PBEsol predicts that C (No. 227) (uniaxial [001] strain of +3%) has an energy relative to the unstrained cell of 15.82 meV/atom and a uniaxial stress, positive in tension of 30.42 GPa.
PBEsol gives ordered Sr$_{0.5}$Ba$_{0.5}$ZrO$_{3}$ (No. 123) (sheared by +2.25% between the [001] and [100] axes) an energy relative to the unstrained cell of 1.774 meV/atom and a shear stress of 1.746 GPa.
MACE-MPA-0 (machine-learned potential) predicts that BiSb$_{3}$Se$_{2}$Te$_{4}$ (No. 8) ((001)-plane biaxial strain: +1.6%, cell clamped out of plane) has an energy relative to the unstrained cell of 2.019 meV/atom and a mean in-plane stress, positive in tension of 0.571 GPa.
r2SCAN predicts that marcasite-type RuSb$_{2}$ (No. 58) (+1% (001) biaxial strain) has an energy relative to the unstrained cell of 4.192 meV/atom and a mean in-plane stress, positive in tension of 3.140 GPa.
PBE predicts that TiHfPbSrO$_{6}$ (No. 82) (+2% (100) biaxial strain) has an energy relative to the unstrained cell of 7.029 meV/atom and a mean in-plane stress, positive in tension of 3.926 GPa.
r2SCAN+rVV10 predicts that aluminum antimonide (AlSb) (No. 216) (uniaxial [110] strain of -0.8%) has an energy relative to the unstrained cell of 0.513 meV/atom and a uniaxial stress, positive in tension of -0.687 GPa.
SevenNet-0 (machine-learned potential) predicts that titanium vanadium silicide (TiV$_{4}$Si$_{3}$) (No. 140) (-1.5% (001) biaxial strain) has an energy relative to the unstrained cell of 7.247 meV/atom and a mean in-plane stress, positive in tension of -6.038 GPa.
PET-OMat-S (machine-learned potential) predicts that intermetallic Fe$_{3}$Co$_{2}$Ni (No. 65) (uniaxial [100] strain of -3%) has an energy relative to the unstrained cell of 4.369 meV/atom and a uniaxial stress, positive in tension of -3.882 GPa.